DFT-r2SCAN predicts that Al1 Cu1 N1 Sr1 in P4/nmm (remark: doubtful) has an electronic density of states near the Fermi level (within about 0.4 eV) of 0.285 states/eV per atom. TM gives ordered Hf0.5Ti0.5W2N in P21/m (2 + 2 superlattice) an electronic density of states near the Fermi level (within about 0.4 eV) of 0.566 states/eV per atom. SOGGA predicts that Eu2 Ir3 Pt1 in R-3m has an electronic density of states near the Fermi level (within about 0.4 eV) of 2.474 states/eV per atom, a spin polarization around the Fermi energy of 77.68 % and a max. atomic spin moment ms of 6.409 μB. DFT-PBEsol gives ordered Hf0.5Ti0.5Cr2 in F-43m (1 + 1 superlattice) an electronic density of states near the Fermi level (within about 0.4 eV) of 0.688 states/eV per atom, an isotropic shear modulus μ (Hill approximation) of 73.00 GPa, a modulus of elasticity (Hill average) of 196.2 GPa, a highest Γ-point phonon frequency of the simulation cell of 390.8 1/cm, a polycrystalline Poisson's ratio ν (Hill average) of 0.344 and an isotropic aggregate VP of 5.905 km s⁻¹. revTPSS predicts that Pd1 Pt1 V6 in P-4m2 (2 + 2 superlattice) has an electronic density of states near the Fermi level (within about 0.4 eV) of 1.251 states/eV per atom. DFT-r2SCAN predicts that Co1 Cu1 Ni1 Sn1 in Pm (2 + 2 superlattice) has an electronic density of states near the Fermi level (within about 0.4 eV) of 0.658 states/eV per atom, a spin polarization around the Fermi energy of -32.53 % and a max. atomic spin moment ms of 1.427 μB. DFT-PBEsol gives ordered Hf1.5Ti1.5Al in P21/m (2 + 2 superlattice) an electronic density of states near the Fermi level (within about 0.4 eV) of 0.938 states/eV per atom. DFT-PBEsol gives ordered Mg2.5Cd2.5Y in Pmma (2 + 2 superlattice) an electronic density of states near the Fermi level (within about 0.4 eV) of 0.516 states/eV per atom. BEEF-vdW predicts that CrCo2In in Fm-3m has an electronic density of states near the Fermi level (within about 0.4 eV) of 1.251 states/eV per atom, a spin polarization around the Fermi energy of 50.94 % and a max. atomic spin moment ms of 1.908 μB. r²SCAN+rVV10 gives ordered Ta0.5Nb0.5SeS in Cm (1 + 1 superlattice) an electronic density of states near the Fermi level (within about 0.4 eV) of 0.487 states/eV per atom. HISS gives Co1 Ir2 Mn1 in P4/mmm an electronic density of states near the Fermi level (within about 0.4 eV) of 0.497 states/eV per atom, a spin polarization around the Fermi energy of 17.60 % and a max. atomic spin moment ms of 3.857 μB. LDA (VWN) predicts that Co1 Ni1 Si2 in P21/m (1 + 1 superlattice) has an electronic density of states near the Fermi level (within about 0.4 eV) of 0.367 states/eV per atom.